DFT results

With PBE, we obtain for InGaScY₃N₆ [Cm, #8] a hole mass (harmonic mean over directions) of 0.395 m_e. Calculations on Ga₂InAlO₆ [Cm, #8] with PBEsol yield a density of 5.699 g/cm³, a mean distance to the nearest neighbour of 1.891 Å, a lattice constant a of 12.32 Å, a lattice constant b of 3.075 Å, a lattice constant c of 5.989 Å and a β of the conventional cell of 104.3 °.